Calculated properties

| Crystal | Symmetry | Theory | Zero-point shift of the gap [meV] | Shift of the gap at 300 K from the static crystal's [meV] | Change of the gap with temperature near 300 K [meV/K] |
|---|---|---|---|---|---|
| Si5O4Se6 | I-4 | PBEsol's harmonic phonons, and in part a learned potential's expansion of a structure that it relaxed and DFT didn't | -338 | -543 | -1.020 |